monoclinic HfO2 in No. 14, Se_O, charge +1, spin 1/2, on the O site with 3 Hf at a mean 2.08 Å, about C1 symmetry, nucleus: Hf with 6 O at 2.04 to 2.19 Å and 1 Se at 2.49 Å, 2.49 Å from the atom with the most spin by r2SCAN on HSE06 geometries (remark: this charge is never the stable one; the isotropic part lacks core polarization) → isotropic ¹⁷⁷Hf hyperfine coupling a -15.6 MHz, axial ¹⁷⁷Hf hyperfine coupling b (A∥ = a + 2b) -0.76 MHz